Crystal & Symmetry & Functional & Result \\
\hline
Mg2Pd4GaSn & R-3m & r2SCAN & Mg-site V_zz 0.20 ×10²¹ V/m²; EFG asymmetry (Mg) 0.00; abs(C_Q) for Mg 0.972 MHz; highest nuclear quadrupole resonance frequency of magnesium 0.292 MHz; Ga-site V_zz -0.71 ×10²¹ V/m²; EFG asymmetry (Ga) 0.00 \\
Sc2V2O7 & Fd-3m & r2SCAN+U & Sc-site V_zz -5.03 ×10²¹ V/m²; EFG asymmetry (Sc) 0.00; abs(C_Q) for Sc 26.8 MHz; highest nuclear quadrupole resonance frequency of scandium 5.73 MHz; V-site V_zz -4.63 ×10²¹ V/m²; EFG asymmetry (V) 0.00 \\
Cl1 Tc3 Te4 & P-1 & r2SCAN+rVV10 & Cl-site V_zz 17.7 ×10²¹ V/m²; EFG asymmetry (Cl) 0.03; abs(C_Q) for Cl 35.1 MHz; highest nuclear quadrupole resonance frequency of chlorine 17.5 MHz \\
MgCrSe2 & P4/mmm & r2SCAN & Mg-site V_zz 0.04 ×10²¹ V/m² \\
As3 Ca1 & P-1 & r2SCAN & Ca-site V_zz 1.54 ×10²¹ V/m²; EFG asymmetry (Ca) 0.84; abs(C_Q) for Ca 1.51 MHz; highest nuclear quadrupole resonance frequency of calcium 0.300 MHz \\
Ba1 Ni1 Pa1 Se4 & P21/m & r2SCAN+rVV10 & Ba-site V_zz 5.97 ×10²¹ V/m²; EFG asymmetry (Ba) 0.49; abs(C_Q) for Ba 34.0 MHz; highest nuclear quadrupole resonance frequency of barium 17.7 MHz; Ni-site V_zz -6.47 ×10²¹ V/m²; EFG asymmetry (Ni) 0.29 \\
Ba2 In1 Rh1 & Cm & r2SCAN+rVV10 & Rh-site V_zz -8.41 ×10²¹ V/m²; EFG asymmetry (Rh) 1; In-site V_zz 17.6 ×10²¹ V/m²; EFG asymmetry (In) 0.82; abs(C_Q) for In 329 MHz; highest nuclear quadrupole resonance frequency of indium 51.7 MHz \\
Ag3 Zn2 & Immm & r2SCAN & Zn-site V_zz 0.57 ×10²¹ V/m²; EFG asymmetry (Zn) 0.29; abs(C_Q) for Zn 1.67 MHz; highest nuclear quadrupole resonance frequency of zinc 0.493 MHz \\